When the first-order saddle point along the gas-phase silylation pathway from RuCl4 + SiH2Cl2 to Ru(SiHCl2)Cl3 + HCl (singlet path) is calculated with ωB97X-D3(BJ), the breaking ruthenium–chlorine bond distance is 2.40 angstrom, the order of the breaking ruthenium-chlorine bond from Mayer analysis is 0.82, the breaking hydrogen–silicon bond distance is 1.96 angstrom, the order of the breaking hydrogen-silicon bond from Mayer analysis is 0.21, the r_Ru–Si (forming bond) is 2.37 angstrom and the Mayer bond order of the developing ruthenium–silicon bond is 0.75.